First-principles data

IrNiCu2 (P4mm), (110) surface, 3.7 Å film / HSE06 / density of states within about 0.2 eV of the Fermi level: 0.398 states/eV per atom / spin polarisation near the Fermi level: -31.23 % / largest spin moment on one atom: 1.121 μB
(110)-oriented intermetallic CrPd4Au4 surface (I4/mmm, tetragonal), 11.9 Å thick film / BEEF-vdW (remark: not the ground state) / density of states within about 0.2 eV of the Fermi level: 0.692 states/eV per atom / spin polarisation near the Fermi level: 45.96 % / largest spin moment on one atom: 3.365 μB
barium lanthanum nickel arsenide (BaLaNi2As2) (P-3m1, trigonal), (11-20)-oriented surface, 6.2 Å thick film / r²SCAN / density of states within about 0.2 eV of the Fermi level: 1.142 states/eV per atom
(11-20)-oriented LaSc2NO2 surface (P-3m1, trigonal), 9.7 Å thick film / MS0 / density of states within about 0.2 eV of the Fermi level: 0.286 states/eV per atom
hafnium molybdenum germanide (HfMoGe) (Pnma, orthorhombic), (100)-oriented surface, 3.5 Å thick film / HSE06 / density of states within about 0.2 eV of the Fermi level: 0.553 states/eV per atom
barium zinc germanide (BaZnGe3) (I4mm, tetragonal), (100)-oriented surface, 7.1 Å thick film / r²SCAN (remark: doubtful) / density of states within about 0.2 eV of the Fermi level: 0.291 states/eV per atom
intermetallic CoPt4, (10-11)-oriented film, approx. thickness: 7 Å, orientation: {733} (parent cubic basis), substitution: Pd for outermost Pt / HSE06 / density of states within about 0.2 eV of the Fermi level: 0.500 states/eV per atom / spin polarisation near the Fermi level: -45.19 % / largest spin moment on one atom: 2.469 μB
strontium nickel germanide (SrNiGe2) (R-3m, rhombohedral) / r²SCAN+rVV10 / density of states within about 0.2 eV of the Fermi level: 0.308 states/eV per atom / mean Fermi velocity: 6.994 10⁵ m/s
intermetallic Ca4Ga2Al (R-3m, rhombohedral) / PBEsol / density of states within about 0.2 eV of the Fermi level: 0.563 states/eV per atom
(010)-oriented intermetallic NbW2Mo3 surface (Cmmm, orthorhombic), 14.2 Å thick film / HSE06 / density of states within about 0.2 eV of the Fermi level: 0.773 states/eV per atom
TiV5W6 (Immm), (001) surface, 6.5 Å film / r²SCAN+SOC / density of states within about 0.2 eV of the Fermi level: 1.050 states/eV per atom
titanium telluride (Ti5Te) (Cmmm, orthorhombic), (100)-oriented surface, 6.0 Å thick film / r²SCAN / density of states within about 0.2 eV of the Fermi level: 1.296 states/eV per atom
vanadium nickel germanide (VNi2Ge), (010)-oriented film, ~8 Å thick, indexed on the ordered crystal's axes / HSE06 / density of states within about 0.2 eV of the Fermi level: 0.387 states/eV per atom
(001)-oriented intermetallic IrBi2 surface (C2/m, monoclinic), 5.8 Å thick film / MGGAC (remark: doubtful: the cells may differ in a second way, such as a distortion that only some of them made, so their differences needn't come from the stated change) / density of states within about 0.2 eV of the Fermi level: 0.638 states/eV per atom
(100)-oriented intermetallic PdGaAl surface (I4mm, tetragonal), 8.3 Å thick film / r²SCAN+D3(BJ)-ATM / density of states within about 0.2 eV of the Fermi level: 0.261 states/eV per atom
indium gold germanide (InAu7Ge2) (I4/mmm, tetragonal), (100)-oriented surface, 6.5 Å thick film / HSE06 / density of states within about 0.2 eV of the Fermi level: 0.358 states/eV per atom
intermetallic Ti2TaCu6 (P6/mmm, hexagonal) / r²SCAN+SOC / density of states within about 0.2 eV of the Fermi level: 0.468 states/eV per atom
scandium manganese germanide (Sc2Mn3Ge) (P63/mmc, hexagonal), (10-10)-oriented surface, 12.7 Å thick film / r²SCAN / density of states within about 0.2 eV of the Fermi level: 1.034 states/eV per atom / spin polarisation near the Fermi level: -7.49 % / largest spin moment on one atom: 3.767 μB
strontium ruthenium aluminum oxide (SrRuAlO6) (P312, trigonal), (11-20)-oriented surface, 10.0 Å thick film / PBEsol / density of states within about 0.2 eV of the Fermi level: 0.324 states/eV per atom / spin polarisation near the Fermi level: 8.27 % / largest spin moment on one atom: 0.459 μB
manganese zirconium sulfide (MnZrS3) (P21/m, monoclinic), (100)-oriented surface, 13.9 Å thick film / PBEsol / density of states within about 0.2 eV of the Fermi level: 0.377 states/eV per atom / spin polarisation near the Fermi level: 27.38 % / largest spin moment on one atom: 4.074 μB
TaRh (Pmma), (100) surface, 20.4 Å film / WC / density of states within about 0.2 eV of the Fermi level: 0.736 states/eV per atom
Cu2Sb2S5 (C2/m, monoclinic) / rVV10 / density of states within about 0.2 eV of the Fermi level: 0.612 states/eV per atom / shear modulus (Hill average): 11.08 GPa / Young's modulus (Hill average): 30.20 GPa / Poisson's ratio (Hill average): 0.363
PdNiSn4 (P4/mmm) / PBEsol / density of states within about 0.2 eV of the Fermi level: 0.412 states/eV per atom / shear modulus (Hill average): 25.68 GPa / Young's modulus (Hill average): 70.57 GPa / elastic constant C11: 129.1 GPa / elastic constant C12: 85.17 GPa / elastic constant C13: 70.33 GPa
(110)-oriented intermetallic SrCa2Au surface (P4mm, tetragonal), 5.3 Å thick film / LDA / density of states within about 0.2 eV of the Fermi level: 0.817 states/eV per atom